First-principles data

PBEsol gives AlB3Sb3As in R3m an energy of mixing from AlB3Sb4 and AlB3As4 in the P-43m structure of 31.84 meV/atom.